Computed values

| Formula | Symmetry | Case | Functional | Polycrystalline shear wave velocity [km/s] | Θ<sub>D</sub> (elastic) [K] |
|---|---|---|---|---|---|
| ordered In<sub>0.5</sub>Ga<sub>0.5</sub>Sb<sub>0.75</sub>P<sub>0.25</sub> | Cmm2, #35 | m/n superlattice, m = 1, n = 1 | PET-OMAD-S (machine-learned potential) | 2.039 | 220.6 |
| PdPtAs4 | P-1 | 1 + 1 superlattice | GGA-PBE | 2.309 | 278.6 |
| Al2Ga2P2AsSb | C2 | 1 + 1 superlattice | GFN1-xTB (tight binding) | 2.748 | 320.9 |
| InGaSb2 | P3m1 | 1 + 1 superlattice | PET-MAD-S 1.6 (machine-learned potential) | 2.105 | 219.6 |
| CHfMoN | P3m1, #156 | m/n superlattice, m = 1, n = 1 | GGA-PBE | 3.269 | 480.9 |